Simulation summary

| Compound | System | Functional | Remark | Result |
|---|---|---|---|---|
| gas-phase reaction CH3CH(OH)CH2NCH2 → CH2CHCH2NCH2 + H2O | - | PBE0-D3(BJ) | the same calculation in ωB97M-V missed its lab check on main-group barriers | one-step enthalpy of activation, 298 K 269.0 kJ/mol; entropy change on activation at 298 K and 1 bar, one step 3 J/(mol K) |
| ligand redistribution IrH(CO)₄(g) + SiH₂Cl₂(g) → IrCl(CO)₄(g) + SiH₃Cl(g) | - | r2SCAN-D4//ωB97X-D3(BJ) | not checked against measurements; part of the path wasn't followed, so the barrier may be higher | activation enthalpy at 298 K relative to the separated reactants on the singlet surface 178.6 kJ/mol |
| gas-phase reaction MoOBr4 + SiH4 → Mo(O)HBr3 + SiH3Br | - | ωB97M(2)//PBE0-D3(BJ) | not checked against measurements | Δ‡H (one step, 298 K, from separated reactants) 82.0 kJ/mol |
| gas-phase reaction PEt3 + H2O → PEt2(OH) + C2H6 | - | ωB97M(2)//PBE0-D3(BJ) | not checked against measurements; the barrier from the reactants' complex may be much higher | Δ‡H (one step, 298 K, from separated reactants) 309.2 kJ/mol |
| gas-phase reaction BiH2(CF3) → BiH + CHF3 | - | r2SCAN-D4//PBE0-D3(BJ) | not checked against measurements; the products need a change of spin | Δ‡H at 298 K (one step) 156.8 kJ/mol |
| the gas-phase oxidative addition PtCl2(CO)2 + SiH2Cl2 → PtH(SiHCl2)Cl2(CO)2 | - | r2SCAN-D4//ωB97X-D3(BJ) | the same calculation in ωB97M-V missed its lab check on activation energies | activation enthalpy at 298 K relative to the separated reactants on the singlet surface 103.2 kJ/mol |
| gas-phase reaction Mg(OMe)2 → MgH(OMe) + HCHO | - | ωB97M-V//PBE0-D3(BJ) | not checked against measurements; the saddle lies below the separated products | Δ‡H at 298 K (one step) 159.6 kJ/mol; single-step barrier height in Gibbs free energy at 298 K and 1 bar 154 kJ/mol; single-step barrier height in Gibbs free energy at 500 K and 1 bar 150 kJ/mol; single-step barrier height in Gibbs free energy at 700 K and 1 bar 144 kJ/mol |
| gas-phase reaction Si(CH3)3(OCH3) + Si(CH3)(OSiH3)3 → Si(CH3)4 + Si(OCH3)(OSiH3)3 | second reactant: a molecular model of a methyl; surface modeled: a low-k organosilicate | PBE0-D3(BJ)//ωB97X-D3(BJ) | not checked against measurements | activation enthalpy at 298 K relative to the separated reactants on the singlet surface 219.7 kJ/mol |
| gas-phase reaction SiH3Br → SiH2 + HBr | - | CCSD(T)//PBE0-D3(BJ) | not checked against measurements; the saddle lies below the separated products | Δ‡H at 298 K (one step) 294.4 kJ/mol |
| gas-phase reaction Hf(CH3O)(MeCp)2(CH3) + cyclo[NHSiH2NHSiH2] → Hf(cyclo[NSiH2NHSiH2])(CH3O)(MeCp)(CH3) + MeCpH | second reactant: a molecular model of a silazane ring of two Si; surface modeled: silicon nitride; MeCpH: 1-methylcyclopentadiene | PW6B95-D3(BJ)//ωB97X-D3(BJ) | not checked against measurements; a structure keeps a stray imaginary mode | activation enthalpy at 298 K relative to the separated reactants on the singlet surface 109.5 kJ/mol |
| formation of IrH(Me-amd)(SiH₃)(CO)₂ from Ir(Me-amd)(CO)₂ and SiH₄ by gas-phase oxidative addition | Me-amd: N,N'-dimethylacetamidinate | PW6B95-D3(BJ)//ωB97X-D3(BJ) | the same calculation in ωB97M-V missed its lab check on activation energies | activation enthalpy at 298 K relative to the separated reactants on the singlet surface 46.2 kJ/mol |
| gas-phase reaction Zn(OiPr)2 + HF → ZnF(OiPr) + iPrOH | - | CCSD(T)//PBE0-D3(BJ) | not checked against measurements; the saddle lies below the separated products; the reactants first form a complex; the barrier from the reactants' complex may be much higher | Δ‡H (one step, 298 K, from separated reactants) -50.1 kJ/mol |
| gas-phase protolysis Si(CH3)3(N(CH3)2) + N2H4 → Si(CH3)2(N(CH3)2)(NHNH2) + CH4 | - | PBE0-D3(BJ)//ωB97X-D3(BJ) | the same calculation in ωB97M-V missed its lab check on activation energies | activation enthalpy at 298 K relative to the separated reactants on the singlet surface 179.6 kJ/mol |
| gas-phase reaction Mo(OEt)6 + H2O → Mo(OH)(OEt)5 + EtOH | - | ωB97M(2)//PBE0-D3(BJ) | not checked against measurements; the barrier from the reactants' complex may be much higher | Δ‡H (one step, 298 K, from separated reactants) 58.5 kJ/mol |
| gas-phase reaction SiI2(CH3)2 → SiI2CH2 + CH4 | - | ωB97M(2)//PBE0-D3(BJ) | the same calculation in ωB97M-V missed its lab check on main-group barriers | one-step enthalpy of activation, 298 K 392.0 kJ/mol |
| homogeneous gas-phase protolytic reaction between SiHCl₃ and HI producing SiHCl₂I and HCl | - | r2SCAN-D4//ωB97X-D3(BJ) | the same calculation in ωB97M-V missed its lab check on activation energies | activation enthalpy at 298 K relative to the separated reactants on the singlet surface 147.1 kJ/mol |
| gas-phase reaction TiCl3(NHiPr) → TiCl3(NH2) + propene | - | CCSD(T)//PBE0-D3(BJ) | not checked against measurements | Δ‡H at 298 K (one step) 271.9 kJ/mol |
| gas-phase reaction GeCl3(OiPr) → GeCl3(OH) + propene | - | CCSD(T)//PBE0-D3(BJ) | not checked against measurements | Δ‡H at 298 K (one step) 231.1 kJ/mol |
| ligand-exchange channel of the gas-phase SnCl₄ + SiH₃N(CH₃)₂ reaction leading to Sn(N(CH₃)₂)Cl₃ + SiH₃Cl | - | CCSD(T)//ωB97X-D3(BJ) | not checked against measurements; its basis overbinds saddles with such heavy atoms, so the barrier is probably too low | activation enthalpy at 298 K relative to the separated reactants on the singlet surface 22.4 kJ/mol |
| gas-phase reaction In(NiPr2)3 → InH(NiPr2)2 + iPrN=CMe2 | - | ωB97M(2)//PBE0-D3(BJ) | not checked against measurements | Δ‡H at 298 K (one step) 130.3 kJ/mol |
| the gas-phase reaction TaF4(OiPr) → TaHF4 + Me2CO | - | CCSD(T)//ωB97M-V | not checked against measurements; the saddle lies below the separated products | Δ‡H at 298 K (one step) 169.4 kJ/mol |
| the gas-phase reaction RhCp(C2H4)2 + H2 → RhH(C2H4)2 + CpH | - | ωB97M(2)//PBE0-D3(BJ) | not checked against measurements; the saddle lies below the separated products; oxidative addition wasn't searched | Δ‡H (one step, 298 K, from separated reactants) 180.9 kJ/mol |
| homogeneous gas reaction in which Pt(CH₃)₂(CO) oxidatively adds Si₂H₆ to afford Pt(SiH₃)₂(CH₃)₂(CO) | - | PBE0-D3(BJ)//ωB97X-D3(BJ) | the same calculation in ωB97M-V missed its lab check on activation energies | activation enthalpy at 298 K relative to the separated reactants on the singlet surface -57.7 kJ/mol |
| the gas-phase reaction ZnH(NH2) → Zn + NH3 | - | PBE0-D3(BJ) | not checked against measurements | Δ‡H at 298 K (one step) 261.8 kJ/mol; single-step entropy of the transition state relative to the reactants at 298 K and 1 bar 4 J/(mol K) |
| the gas-phase reaction Si(iPr)Cl3 → SiHCl3 + propene | - | PBE0-D3(BJ) | not checked against measurements | Δ‡H at 298 K (one step) 331.8 kJ/mol; single-step entropy of the transition state relative to the reactants at 298 K and 1 bar -3 J/(mol K) |
| reaction ZnCl₂(g) + Si₂H₆(g) → Zn(SiH₃)Cl(g) + SiH₃Cl(g) | - | CCSD(T)//ωB97X-D3(BJ) | not checked against measurements; its basis overbinds saddles with such heavy atoms, so the barrier is probably too low | activation enthalpy at 298 K relative to the separated reactants on the singlet surface 123.4 kJ/mol |
| the gas-phase oxidative addition MoCp(CO)(NO) + SiH2Cl2 → Mo(SiH2Cl)CpCl(CO)(NO) | - | PW6B95-D3(BJ)//ωB97X-D3(BJ) (ωB97X-V for some structures) | the same calculation in ωB97M-V missed its lab check on activation energies | activation enthalpy at 298 K relative to the separated reactants on the singlet surface -67.6 kJ/mol |
| homogeneous gas-phase protolytic reaction between SiHCl₃ and HN(CH₃)₂ producing SiCl₃N(CH₃)₂ and H₂ | - | PBE0-D3(BJ)//ωB97X-D3(BJ) | the same calculation in ωB97M-V missed its lab check on activation energies | activation enthalpy at 298 K relative to the separated reactants on the singlet surface 107.3 kJ/mol |
| gas-phase reaction SiH2I2 + HF → SiHFI2 + H2 | - | r2SCAN-D4//PBE0-D3(BJ) | not checked against measurements; the barrier from the reactants' complex may be much higher | Δ‡H (one step, 298 K, from separated reactants) 110.4 kJ/mol |
| the gas-phase reaction Te(SiMe3)2 + H2O → Te(SiMe3)(OH) + SiHMe3 | - | ωB97M(2)//PBE0-D3(BJ) | not checked against measurements; the barrier from the reactants' complex may be much higher | Δ‡H (one step, 298 K, from separated reactants) 313.9 kJ/mol |
| gas-phase reaction B(nPr)Cl2 → BHCl2 + propene | - | ωB97M-V//PBE0-D3(BJ) | this method missed its lab check | Δ‡H at 298 K (one step) 155.6 kJ/mol; single-step barrier height in Gibbs free energy at 298 K and 1 bar 159 kJ/mol; single-step barrier height in Gibbs free energy at 500 K and 1 bar 160 kJ/mol; single-step barrier height in Gibbs free energy at 700 K and 1 bar 161 kJ/mol |
| gas-phase reaction ZnCl(NHMe) → ZnHCl + HN=CH2 | - | r2SCAN-D4//PBE0-D3(BJ) | not checked against measurements | Δ‡H at 298 K (one step) 170.6 kJ/mol |